Simulation summary

hexagonal BaLiAs (P6̄m2), -1.2% biaxial strain parallel to (0001)
functional: RPBE
ΔE vs. the undeformed cell: 2.164 meV per atom
average of the two in-plane principal stresses (tension taken as positive): -1.070 GPa

orthorhombic ordered Ge₀.₅Si₀.₅O₂ (P2₁2₁2), -1.2% biaxial strain parallel to (100)
functional: rigid-ion Morse (force field)
ΔE vs. the undeformed cell: 4.830 meV per atom
average of the two in-plane principal stresses (tension taken as positive): -7.432 GPa